| Compound | Symmetry | System | experiment | Method | Remark | Result |
|---|---|---|---|---|---|---|
| t-Te | - | substitutional Sb atom (Sb_Te), x_Sb = 11.1% | - | PBE+D3(BJ) | - | a-axis length 4.233 angstrom; c 5.844 angstrom; relative change in mean atomic volume -2.872 % |
| zirconium tungsten aluminum carbide (ZrWAlC) | P-6m2, #187 | neutral missing Zr atom (V_Zr), 32-atom cell, chemical potentials of the pure elements | - | DFT-r2SCAN | doubtful: it includes the strain energy of another functional's geometry | E_f 3.77 eV |
| scandium gallium aluminum oxide (ScGaAl2O6) | R3, #146 | - | - | DFT (LDA) | - | bulk modulus 230 GPa |
| CrMnTe2 | P-3m1 | (11-20) surface, 8.4 Å film | - | DFT (LDA) | - | density of electronic states g(E) within roughly 0.2 eV on either side of the Fermi level 0.581 states/eV per atom; degree of spin polarisation around E_F -6.53 %; maximum atom-resolved spin moment 4.389 Bohr magnetons |
| Sr3As2O8 | R-3m | neutral O vacancy (2-fold site), 52-atom cell, from the pure elements | - | DFT-PBE | - | E_f 2.59 eV |
| gallium sulfide (GaS) | - | neutral missing Ga atom (V_Ga) in a sheet, 36-atom supercell | - | DFT-HSE06 | doubtful | net spin magnetic moment per cell 1 Bohr magnetons |
| spinel ZnNi2O4 | - | - | - | DFT (LDA) | - | heat of formation -1.30 eV/atom |
| Ta-Nb-Co compound TaNbCo4 | F-43m, #216 | Hf substitutional on Ta (Hf_Ta), site fraction 1/4 | - | DFT (LDA) | doubtful: the average over energy may be far from the value at the Fermi level itself, and can even change the other way | degree of spin polarisation around E_F -1.68 % |
| CsInI2 | P-3m1 | (10-10) surface, 17.9 Å film | - | DFT-PBEsol | doubtful: it includes the strain energy of another functional's geometry | surface formation energy 0.08 J m⁻² |
| ZnAl6SiN8 | Pm, #6 | neutral missing Al atom (V_Al) (site 1 of 4), 32-atom supercell | - | DFT-r2SCAN | - | net spin magnetic moment per cell 3 Bohr magnetons; maximum atom-resolved spin moment 0.575 Bohr magnetons |
| CoNiB2 | C2/m | - | - | MACE-MPA-0 (machine-learned potential) | - | cell volume per atom 7.9 A^3/atom |
| ZnCl2 | Pna21 | (100) surface, 9.6 Å film | - | DFT-PBE | - | E_vac − E_VBM 7.10 eV |
| Al4TeSe2S | P3m1, #156 | I substitutional on Se (I_Se) (site 1 of 2), site fraction 1/8 | - | DFT (LDA) | doubtful: the moment doesn't fit the electron count, so bands are partly filled on this k-mesh | net spin magnetic moment per cell 0.778 Bohr magnetons; maximum atom-resolved spin moment 0.155 Bohr magnetons |
| NbWSSe3 | P3m1, #156 | neutral missing Se atom (V_Se) (site 1 of 3), 24-atom cell, chemical potentials of the pure elements | - | PET-OMat-S (machine-learned potential) | doubtful: it includes the strain energy of another functional's geometry | E_f 3.11 eV |
| thallium vanadium oxide (TlVO3) | Pbcm, #57 | (010) surface plane, thickness t = 21.9 Å | - | DFT-PBEsol | - | mean nearest-neighbour distance 1.895 angstrom; distance between the top and bottom atomic planes of the slab 21.24 angstrom; shortest nearest-neighbor distance 1.607 angstrom |
| CdHgSTe | R3m, #160 | (11-20) surface plane, thickness t = 8.7 Å | - | DFT-PBEsol | - | mean nearest-neighbour distance 2.554 angstrom; distance between the top and bottom atomic planes of the slab 7.475 angstrom; shortest nearest-neighbor distance 2.464 angstrom |
| Ti-Al compound TiAl2 | - | (010) surface slab, about 12 Å thick, with ruthenium in place of the outermost aluminum | - | DFT-PBEsol | - | work function Φ 4.42 eV |
| CoFe | Pm-3m | (110) surface, 9.9 Å film | - | PBE+D2 | - | work function Φ 4.92 eV |
| PbSnBr6 | R3 | sheet, 2 layers | - | DFT-PBE | doubtful | E_vac − E_VBM 6.98 eV |
| NiAs-type MgTe | P63/mmc | (10-10) surface, 18.3 Å film | - | DFT-PBE | - | surface formation energy 0.41 J m⁻² |
| TiSiC2 | P6_3mc, #186 | - | - | SevenNet-0 (machine-learned potential) | - | softest optical mode frequency at q = 0 (negative if unstable) 114.3 1/cm |
| hafnium zirconium carbide (Hf2ZrC3) | P-3m1, #164 | (10-10) surface plane, thickness t = 11.4 Å | - | SevenNet-0 (machine-learned potential) | - | surface formation energy 3.61 J m⁻² |
| V-Pt-Ni compound VPtNi | Imm2, #44 | - | - | DFT-PBEsol | - | a-axis length 2.652 angstrom; unit-cell parameter b 3.616 angstrom; c 7.914 angstrom; crystallographic density D_x 13.33 g cm⁻³; mean nearest-neighbour distance 2.575 angstrom; shortest nearest-neighbor distance 2.564 angstrom |
| SrCdSnH2 | P3m1 | - | - | DFT-PBEsol | - | bulk modulus 42 GPa |
| TaNbC | P3m1 | - | - | DFT-r2SCAN | doubtful | mean Fermi speed 3.825 10⁵ m/s |
| magnesium fluoride (MgF2) | Imma, #74 | neutral F self-interstitial (F_i), 24-atom supercell | undoped MgF2 (P42/mnm): band gap 12.0 eV | HSE06@PBE | - | calculated largest energy gap near the Fermi level 5.344 eV; calculated energy of the lowest unoccupied state relative to the highest occupied state 3.284 eV; net spin magnetic moment per cell 1 Bohr magnetons; maximum atom-resolved spin moment 0.380 Bohr magnetons |
| titanium palladium silicide (TiPdSi2) | P2_1/m, #11 | (010) surface plane, thickness t = 3.5 Å | - | BLYP | - | density of electronic states g(E) within roughly 0.2 eV on either side of the Fermi level 0.747 states/eV per atom |
| In4Se3S | C2/m | sheet, 1 layer | - | revPBE+D3 | - | calculated E_gap 1.73 eV |
| t-ZrO2 | - | (101) surface plane, thickness t = 11.8 Å | - | DFT-PBEsol | - | E_vac − E_VBM 6.83 eV |
| WCoB | Pnma | - | - | DFT-PBEsol | - | heat of formation -0.50 eV/atom |
| rock salt NbC | Fm-3m, #225 | - | formation enthalpy -0.7286 eV/atom (fcc, 298 K) | DFT-r2SCAN | - | heat of formation -0.69 eV/atom |
| PbSiGe10 | P1, #1 | - | - | PET-OMat-S (machine-learned potential) | - | heat of formation 0.19 eV/atom |